Computed values

When a neutral native B interstitial in orthorhombic ruthenium diboride (Ru-rich case, periodic cell with 24 atoms) is calculated with LAK (remark: doubtful: it includes the strain energy of another functional's geometry), the formation energy E_f is 3.73 eV.

We ran AM05 on neutral interstitial Li in monoclinic ScYSi2O7 [#5] (relative to the pure elements, supercell of 33 atoms) (remark: doubtful: it includes the strain energy of another functional's geometry) and found that its formation energy E_f is 1.51 eV.

We ran r2SCAN on a neutral C vacancy (site 2 of 2) in rhombohedral Hf5C3N2 [#166] (relative to the pure elements, supercell of 30 atoms) and found that its formation energy E_f is 1.78 eV.

We ran optB88-vdW on a neutral Se-on-S antisite in Pt5S2Se8 [P-3m1] (45-atom cell, from the pure elements) (remark: doubtful: it includes the strain energy of another functional's geometry) and found that its formation energy E_f is 0.42 eV.

When a neutral Co vacancy in cubic cobalt triantimonide [#204] (Sb-rich case, periodic cell with 32 atoms) is calculated with r2SCAN (remark: doubtful), the formation energy E_f is 1.53 eV.

We ran SevenNet-0 (machine-learned potential) on a neutral N vacancy (site 8 of 8) in monoclinic Ge2SiN4 [#6] (relative to the pure elements, supercell of 42 atoms) and found that its formation energy E_f is 4.16 eV.

When a neutral Si vacancy (site 1 of 6) in Sn2Si3 [Cm] (30-atom cell, Si-rich) is calculated with PBEsol, the formation energy E_f is -0.68 eV.

When a neutral Au vacancy in L12-ordered Au3Ag (Ag-rich case, periodic cell with 32 atoms) is calculated with LDA (remark: doubtful: it includes the strain energy of another functional's geometry), the formation energy E_f is 1.55 eV.